Computed values

Formula & Symmetry & Theory & Remark & Formation enthalpy [eV/atom] \\
\hline
rhombohedral rubidium bismuth sulfide (RbBiS$_2$) & #166 & hybrid DFT (HSE06) & doubtful: it includes the strain energy of another functional's geometry & -0.79 \\
tetragonal Fe-Co-Pt compound Fe$_4$CoPt$_3$ & #123 & AM05 & doubtful: it includes the strain energy of another functional's geometry & -0.14 \\
trigonal C$_2$MoN$_2$Nb$_3$ & #156 & hybrid DFT (HSE06) & doubtful: it includes the strain energy of another functional's geometry & -0.78 \\
rhombohedral Ag-Zn-In compound Ag$_2$Zn$_3$In$_3$ & #155 & hybrid DFT (HSE06) & - & 0.02 \\
orthorhombic GaIn$_5$P$_4$Sb$_2$ & #25 & DFT (LDA) & - & -0.14 \\
NbCoCu4 & F-43m & MACE-MPA-0 (machine-learned potential) & - & 0.10 \\
tetragonal barium aluminum niobium oxide (BaAl$_2$NbO$_6$) & #121 & DFT (PBEsol) & - & -2.62 \\
cubic PtSSb & #198 & DFT (PBEsol) & - & -0.45 \\
monoclinic W-Ir compound WIr$_2$ & #12 & DFT (PBEsol) & - & -0.23 \\
ScSbSeTe2 & R3m & optB88-vdW & doubtful: it includes the strain energy of another functional's geometry & -0.81 \\
Ca4N2HBr & R-3m & DFT (r2SCAN) & - & -1.32 \\
monoclinic tungsten hafnium tantalum carbide (W$_3$Hf$_2$Ta$_3$C$_8$) & #10 & vdW-DF2 & doubtful: it includes the strain energy of another functional's geometry & -0.34 \\
trigonal indium titanium fluoride (In$_2$TiF$_6$) & #164 & rSCAN & doubtful: it includes the strain energy of another functional's geometry & -2.86 \\
AuAgCo6In4 & P3m1 & vdW-DF2 & doubtful: it includes the strain energy of another functional's geometry & 0.38 \\
tetragonal ordered Ta$_{0.5}$Nb$_{2.5}$Ir & #115 & DFT (r2SCAN) & - & -0.51 \\
cubic Y-Mg-Al compound YMgAl$_4$ & #216 & mBEEF & - & -0.27 \\